Task: estimate the ωB97X-D3(BJ) result for an intermediate in the gas-phase protonolysis reaction RhF6 + HCl → RhClF5 + HF (quartet, whose only reacting bonds are the old Rh-F and the new H-F).
Answer: Rh-F distance (bond that the reaction breaks) 2.11 Å, Rh-F Mayer bond order (bond that the reaction breaks) 0.36, H-Cl distance (bond that the reaction breaks) 1.88 Å, H-Cl Mayer bond order (bond that the reaction breaks) 0.24, Rh-Cl distance (bond that the reaction forms) 3.63 Å and Rh-Cl Mayer bond order (bond that the reaction forms) 0.02

Q: What does ωB97X-D3(BJ) give for the gas-phase formation of RhH2F4 and AlH2F from RhHF5 and AlH3 via ligand exchange (remark: a species has a lower, rearranged form)?
A: The Rh-F distance (reacting bond in the first reactant) is 1.90 Å, the Rh-F Mayer bond order (reacting bond in the first reactant) is 0.77 and the Hirshfeld charge on the Rh in the first reactant is 0.92 e.

Task: estimate the ωB97X-D3(BJ) result for the RhF6 + BCl3 → RhClF5 + BCl2F ligand-exchange transition state in the gas phase (quartet (S = 3/2) route).
Answer: Rh-F distance (breaking bond) 2.95 Å, Rh-F Mayer bond order (breaking bond) 0.05, B-Cl distance (breaking bond) 1.94 Å, B-Cl Mayer bond order (breaking bond) 0.80, Rh-Cl distance (forming bond) 3.25 Å and Rh-Cl Mayer bond order (forming bond) 0.12